According to B3LYP-D4/C-PCM, the fourth transition state in the aqueous cleavage of the Si-N bond of Si(NH2)2F-NHSiH3 (a cluster model of silicon nitride) by water (1 further explicit water, in pure water, associative path; at this point: Si-N breaks) has a distance between the central Si and the leaving N of 2.620 Å and a magnitude of the imaginary frequency ν‡ of 115 1/cm.

At the RPBE at r2SCAN's lattice level, N_i in InGaZnO4 in P2/m, #10 (Ga and Zn ordered in rows, charge +2, C1 symmetry) (remark: further local modes may be missing) shows an interatomic distance d_N–O from the defect N, averaged over 2 adjacent O atoms of 1.365 Å.

According to HSE06 on r2SCAN geometries, diamond-structure Si (Fd-3m) in which C replaces 1.56% of the atoms (N_C = 7.7×10²⁰ cm⁻³) (periodic array of neutral dopants, at the undoped r2SCAN lattice, no spin-orbit coupling) (remark: not checked against measurements) has a dopant-induced VB edge shift (host-core reference) of 0.003 eV, a Bloch spectral weight of the VB edge of 96 %, a percentage contribution of carbon to the valence band maximum (VBM) of 1.4 %, a CBM energy of the doped crystal relative to the pristine CBM, after alignment at the host cores of 0.001 eV, an unfolded spectral weight of the conduction band minimum of 94 % and a C share of the CB edge of 1.8 %.

At the rev-vdW-DF2 on r2SCAN+rVV10 geometries level, the reaction Si-O + H2O → Si-OH + H-O of one molecule with one Si-O bond in amorphous La2Si2O7 network (mean over 3 typical bonds) (remark: the same calculation in r2SCAN+rVV10 missed its lab check on reaction energies; a learned potential made the glass; the search is unsure in glasses with a metal; at some sites the attacked bond doesn't fully break) shows a product-state energy with the free molecule plus empty glass as the zero of energy (negative = more stable) of 0.43 eV.

At the HSE06 + Boltzmann transport with a constant mean free path level, CaAuBi in P63mc, #186 (r2SCAN structure) (remark: the same calculation in r2SCAN missed its lab check; without dispersion, so weakly bound layers or chains may lie too far apart; its Fermi surface is small, so slight doping could change this greatly; the mean Hall coefficient's sign depends on the scattering that is assumed; so anisotropic that a polycrystal's value can lie far from the mean) shows an ordinary low-field Hall coefficient R_H for B ∥ a at 295 K (negative for electrons) of 100 ×10⁻¹⁰ m³/C, a normal Hall coefficient at 295 K in a weak magnetic field parallel to c (negative for n-type conduction) of -98.9 ×10⁻¹⁰ m³/C and an orientationally averaged weak-field ordinary Hall coefficient at 295 K of 33.8 ×10⁻¹⁰ m³/C.

At the B2GP-PLYP-D3(BJ)//ωB97X-D3(BJ) level, the gas-phase dissociative electron attachment e⁻ + Mo(CO)2(N2) → Mo(CO)2⁻ + N2 (remark: not checked against measurements) shows a reaction threshold energy from thermochemistry at 0 K of 0.12 eV.

At the HSE06 on r2SCAN geometries level, a Ga atom (with a share of the trapped electrons; neighbours O at 1.87, 1.88 and 1.89 Å; nearest metal Ga at 2.55 Å; 1.83 Å from the defect) at an O vacancy (charge 0; the missing O was bonded to 2 Ga and 1 Zn; nearest metals Ga at 1.5 Å, Ga at 1.8 Å, Ga at 3.2 Å, Zn at 3.3 Å and Zn at 3.4 Å) in In-Ga-Zn oxide (amorphous, 1:1:2 metal atomic ratio) (remark: such values missed their lab check; a learned potential made the glass; includes a lasting rearrangement of the glass) shows a ⁷¹Ga quadrupole coupling constant (C_Q) of 12.8 MHz and an asymmetry parameter of the nuclear quadrupole interaction of 0.38.

According to optB88-vdW//rev-vdW-DF2, N2H4 adsorbed on Rh(211) precovered with 9.4 NH per nm² (1.07 nm² cell) (remark: the same calculation in rev-vdW-DF2 missed its lab check on clean surfaces) has an adsorption energy, with more negative values meaning stronger binding of -0.77 eV and an adsorption energy relative to that on the clean surface (positive = destabilized) of 0.99 eV.

According to rev-vdW-DF2, the reaction Ta(NH3)F4* → Ta(NH3)F3* + F* on N-terminated ε-TaN(10-11) (remark: the barrier may be too low, as DFT didn't follow the whole path) has a TS Ta···F distance (bond cleavage) of 2.70 Å, an absolute value of the transition-state imaginary frequency, frozen slab of 81 1/cm, a Q_ads^TS (Bader, net) of -0.43 e and a ZPE(TS) − ZPE(reactant state) of 0.00 eV.

According to PBEsol on r2SCAN geometries, Al on Zr's site in ZrN in Fm-3m (remark: not checked against measurements) has an Al impurity formation energy, referenced to bulk Al and bulk Zr of 2.49 eV.

According to PBEsol, Ti-substituted Si site in an a-SiO2 stack with TiN(001) electrodes on both sides and 1.7 more O per square nanometre (2.1 Å from the electrode's outer plane at interface 1, at a site bonded to 1 N + 3 O, 8.6×10¹³ per cm²) (remark: one site in one model; not checked against measurements) has a formation energy at the electrode's Fermi level (against hcp Ti and Si) of -1.45 eV.

According to one-shot HSE06 on r2SCAN+rVV10 orbitals and geometries, a polar o-phase (Pca21) HfO2 (110) film with 3 layers of metal ions and vacuum on both sides (polar axis c, bare) (remark: this method missed its lab check; it may have no barrier to the lower form; only metastable; the k-mesh can miss a band edge) has an ionization energy from the bulk VBM averaged over both surfaces of 6.70 eV.